Calculated properties

crystal, space group, method, theoretical band gap [eV]
orthorhombic CaAcSnN3, "Pmmn, no. 59", HSE06, 1.58